formula	symmetry	functional	result
ordered Hf0.75Zr0.25O2	Pm, no. 6	DFT (r2SCAN)	hole effective mass m_h* harmonically averaged over directions 1.115 m0; highest Γ-point phonon frequency of the simulation cell 702.2 1/cm; alloy formation enthalpy from the Pnma parent compounds HfO2 and ZrO2 0.288 meV/atom
TaInO4	C2/m, no. 12	hybrid DFT (HSE06)	theoretical minimum vertical band gap 5.750 eV